DFT results

[vdW-DF3-opt1] CsNaSe (P-6m2): Debye temperature from elastic constants = 164.9 K